Computed values

AuGaSe2 (gold gallium selenide) (P42/m), neutral vacant Ga site (VGa), 32-atom supercell, referenced to the pure elements by MACE-MPA-0 (machine-learned potential) => formation energy E_f 2.93 eV
Ta-Nb-Rh compound Ta2Nb5Rh (I4/mmm), neutral Rh-on-Nb antisite (RhNb) (next to 2 Nb, 2 Rh and 4 Ta), 32-atom supercell, referenced to the pure elements by r²SCAN+SOC (remark: doubtful: it includes the strain energy of another functional's geometry) => formation energy E_f -0.53 eV